DFT results

B1 barium monotelluride / AM05 / formation enthalpy: -1.77 eV per atom; vs experimental value: formation enthalpy = -269.6 kJ/mol
CaMg$_2$ in P6$_3$/mmc, No. 194 / revPBE+D3 / formation enthalpy: -0.11 eV per atom; vs experimental value: formation enthalpy = -38.911 kJ/mol (298 K)
fcc yttrium(II) hydride / revTPSS / formation enthalpy: -0.82 eV per atom; vs experimental value: formation enthalpy = -228 kJ/mol, or -0.788 eV/atom
La2ZrS5 in Pnma / revPBE+D3 / formation enthalpy: -2.17 eV per atom